{"formula": "BH₄Na", "sg": "P4₂/nmc, no. 137", "case": "neutral missing Na atom, pure-element reservoirs, 24-atom supercell", "xc": "r²SCAN+D3(BJ)", "remark": "doubtful: it includes the strain energy of another functional's geometry", "energy of formation [eV]": 4.7}
{"formula": "ordered Hf₀.₂₅Zr₀.₇₅C", "sg": "Pm3̄m, no. 221", "case": "neutral antisite Zr on the Hf sublattice, pure-element reservoirs, 32-atom supercell", "xc": "DFT (r2SCAN)", "energy of formation [eV]": 0.1}
{"formula": "CdHg2ZnTe4", "sg": "I-4", "case": "neutral Zn-on-Hg antisite (site 2 of 2), 32-atom cell, from the pure elements", "xc": "DFT-PBE", "remark": "doubtful: it includes the strain energy of another functional's geometry", "energy of formation [eV]": -0.4}
{"formula": "Zr4Al2CN", "sg": "P-3m1", "case": "neutral Zr vacancy (next to 3 C), 32-atom cell, from the pure elements", "xc": "DFT (LDA)", "remark": "doubtful: it includes the strain energy of another functional's geometry", "energy of formation [eV]": 6.0}
{"formula": "WMo3Se8", "sg": "P-6m2", "case": "neutral Se interstitial, 36-atom cell, from the pure elements", "xc": "r²SCAN+D3(BJ)", "energy of formation [eV]": 2.2}
{"formula": "ordered Ge₁.₅Si₁.₅N₄", "sg": "Imm2, no. 44", "case": "neutral missing Si atom (4-fold site), pure-element reservoirs, 28-atom supercell", "xc": "DFT (r2SCAN)", "remark": "doubtful: it includes the strain energy of another functional's geometry", "energy of formation [eV]": 9.0}
{"formula": "ordered WSe₀.₂₅Te₁.₇₅", "sg": "P3m1, no. 156", "case": "neutral missing W atom (site 4 of 4), pure-element reservoirs, 36-atom supercell", "xc": "r²SCAN+rVV10", "remark": "doubtful: it includes the strain energy of another functional's geometry", "energy of formation [eV]": 3.0}
{"formula": "tantalum niobium carbide TaNbC", "sg": "P3m1, no. 156", "case": "neutral interstitial O, pure-element reservoirs, 27-atom supercell", "xc": "DFT (LDA)", "remark": "doubtful: it includes the strain energy of another functional's geometry", "energy of formation [eV]": -3.8}
{"formula": "ordered MgS₀.₈₇₅Se₀.₁₂₅", "sg": "P3m1, no. 156", "case": "neutral missing S atom (site 1 of 7), pure-element reservoirs, 48-atom supercell", "xc": "DFT-PBEsol", "energy of formation [eV]": 4.2}
{"formula": "C15 Mo₂Zr", "case": "neutral missing Zr atom, 24-atom host supercell, Zr-rich regime", "xc": "DFT-PBE", "energy of formation [eV]": 5.3}
{"formula": "diamond-cubic Ge", "sg": "Fd3̄m, no. 227", "case": "neutral Ge self-interstitial, pure-element reservoirs, 32-atom supercell", "xc": "DFT-PBE", "energy of formation [eV]": 3.3}
{"formula": "As₄P", "sg": "Cm, no. 8", "case": "neutral antisite P on the As sublattice (site 8 of 8), 30-atom host supercell, P-rich regime", "xc": "PBE+D3(BJ)", "energy of formation [eV]": 0.1}
{"formula": "Ga4P2AsSb", "sg": "R3m", "case": "neutral P-on-As antisite, 32-atom cell, from the pure elements", "xc": "DFT (r2SCAN)", "remark": "doubtful: it includes the strain energy of another functional's geometry", "energy of formation [eV]": 0.0}
{"formula": "indium telluride InTe", "sg": "I4/mcm, no. 140", "case": "neutral missing In atom (4-fold site), 32-atom host supercell, In-rich regime", "xc": "PET-OMat-S (machine-learned potential)", "energy of formation [eV]": 2.1}
{"formula": "B1 HfN", "case": "neutral missing Hf atom, 54-atom host supercell, Hf-rich regime", "xc": "DFT-PBEsol", "remark": "doubtful", "energy of formation [eV]": 2.5}
{"formula": "Hf3Zr3CN5", "sg": "P2/m", "case": "neutral Hf-on-Zr antisite (next to 6 N), 24-atom cell, from the pure elements", "xc": "MACE-MPA-0 (machine-learned potential)", "energy of formation [eV]": -0.2}
{"formula": "strontium palladium germanide SrPd₂Ge₂", "sg": "I4/mmm, no. 139", "case": "neutral antisite Pd on the Ge sublattice, pure-element reservoirs, 25-atom supercell", "xc": "LAK", "remark": "doubtful: it includes the strain energy of another functional's geometry", "energy of formation [eV]": 0.2}
{"formula": "Zr4CN3", "sg": "P4/mmm", "case": "neutral Zr vacancy (site 3 of 3), under +2.4% of biaxial strain in the (001) plane, 32-atom cell, from the pure elements", "xc": "PET-OMat-S (machine-learned potential)", "energy of formation [eV]": 4.4}
{"formula": "O₅S₃W₄", "case": "neutral missing S atom (site 1 of 2) in a sheet, pure-element reservoirs, 36-atom supercell", "xc": "DFT-PBEsol", "energy of formation [eV]": 2.7}
{"formula": "rock-salt PbSe", "sg": "Fm-3m", "case": "neutral Pb-on-Se antisite, 32-atom cell, Pb-rich", "xc": "DFT-PBE", "remark": "doubtful", "energy of formation [eV]": 1.4}
{"formula": "palladium cobalt silicide PdCo₃Si₈", "sg": "Cmmm, no. 65", "case": "neutral interstitial N, pure-element reservoirs, 24-atom supercell", "xc": "DFT (r2SCAN)", "energy of formation [eV]": 1.4}
{"formula": "zirconium tin sulfide ZrSnS₄", "sg": "Imma, no. 74", "case": "neutral interstitial H, pure-element reservoirs, 24-atom supercell", "xc": "DFT-PBE", "remark": "doubtful: it includes the strain energy of another functional's geometry", "energy of formation [eV]": -0.1}
{"formula": "α-GeTe", "sg": "R3m", "case": "neutral Ge-on-Te antisite, 32-atom cell, Te-rich", "xc": "DFT-PBEsol", "energy of formation [eV]": 1.6}
{"formula": "intermetallic PtPd₂", "sg": "P3̄m1, no. 164", "case": "neutral missing Pd atom (next to 9 Pd and 3 Pt), 24-atom host supercell, Pd-rich regime", "xc": "PET-MAD-S 1.6 (machine-learned potential)", "energy of formation [eV]": 1.3}
{"formula": "CuAl7", "sg": "C2/m", "case": "neutral Cu vacancy, 32-atom cell, Al-rich", "xc": "DFT (r2SCAN)", "energy of formation [eV]": 0.8}
{"formula": "ordered ZnS₀.₅Se₀.₅", "sg": "R3m, no. 160", "case": "neutral missing Zn atom (next to 1 S and 3 Se), pure-element reservoirs, 28-atom supercell", "xc": "LAK", "remark": "doubtful: it includes the strain energy of another functional's geometry", "energy of formation [eV]": 3.8}
{"formula": "intermetallic Zr₂Rh", "sg": "I4/mcm, no. 140", "case": "neutral missing Rh atom, 24-atom host supercell, Rh-rich regime", "xc": "DFT (LDA)", "remark": "doubtful: it includes the strain energy of another functional's geometry", "energy of formation [eV]": 3.4}
{"formula": "ordered In₀.₅Ga₀.₅S₀.₅Se₀.₅", "sg": "P6̄m2, no. 187", "case": "neutral missing S atom, pure-element reservoirs, 32-atom supercell", "xc": "PBE+D3(BJ)", "remark": "doubtful", "energy of formation [eV]": 2.3}
{"formula": "titanium niobium aluminum carbide TiNb₃Al₂C₂", "sg": "P3m1, no. 156", "case": "neutral missing Nb atom (site 2 of 3), pure-element reservoirs, 32-atom supercell", "xc": "DFT (r2SCAN)", "remark": "doubtful: it includes the strain energy of another functional's geometry", "energy of formation [eV]": 4.5}
{"formula": "rhenium molybdenum oxide Re₂MoO₉", "sg": "Cmmm, no. 65", "case": "neutral missing O atom (site 3 of 4), pure-element reservoirs, 24-atom supercell", "xc": "BLYP", "remark": "doubtful: it includes the strain energy of another functional's geometry", "energy of formation [eV]": 3.2}
{"formula": "ordered Zr₀.₇₅Ti₀.₂₅O₂", "sg": "I4̄2m, no. 121", "case": "neutral Zr self-interstitial, pure-element reservoirs, 24-atom supercell", "xc": "SCAN", "remark": "doubtful: it includes the strain energy of another functional's geometry", "energy of formation [eV]": 2.5}
{"formula": "β-NaFeO2-type MgN₂Si", "case": "neutral missing N atom (site 1 of 2), pure-element reservoirs, 32-atom supercell", "xc": "PET-OMat-S+D3(BJ) (machine-learned potential)", "energy of formation [eV]": 4.8}